The reaction O-H* + O-Hf(NEtMe)3* → (O)2Hf(NEtMe)2* + HNEtMe (later ligand exchange; following O-H* + Hf(NEtMe)4 → O-Hf(NEtMe)3* + HNEtMe; the grafted Hf is bonded to two O of the surface) on hydroxylated monoclinic ZrO2(-111), with 4.5 bridging OH per nm² (1.33 nm² cell) was studied in HSE06-D3(BJ)//r2SCAN+rVV10 (remark: not checked against measurements; other bonds change too), where its ΔE_rxn (separated products) equals 1.49 eV and its energy of desorption of the gaseous product equals 0.55 eV.

Within r2SCAN+rVV10, the reaction [C8H11O2Si]* + Ru(tmm)(CO)3 → [C8H11O2Si]Ru(tmm)(CO)2* + CO (Ru(tmm)(CO)3 = tricarbonyl(trimethylenemethane)ruthenium) at a full inhibitor layer of trimethoxy(phenyl)silane (bound by SiPh(OMe)3 + H* → SiC8H11O2* + CH4O; 2.1 per nm²), less one molecule per cell, on amorphous SiO2 surface with an OH density of 4.1 nm⁻² (1.45 nm² supercell) (remark: not checked against measurements; one patch of a glass that a learned potential made; the reference layer relaxed to a lower form; the slab has a lower form) is found to have a reaction energy from the separated reactants to the adsorbed products of 1.38 eV.

the splitting of cyclo[CH(O)CH2CH2CHCHCH] into cyclohexa-1,3-diene and atomic oxygen on molybdenum (110) (all species adsorbed) (chd: 1,3-cyclohexadiene) was studied in r2SCAN+rVV10//rev-vdW-DF2 (remark: not checked against measurements), where its reaction energy for separately adsorbed reactants and products equals -1.42 eV.

Within rev-vdW-DF2, the reaction SiHCl3* → SiCl3* + H* on Ni/Si-terminated NiSi(111) (remark: not checked against measurements) is found to have a reaction energy for separately adsorbed reactants and products of -1.32 eV.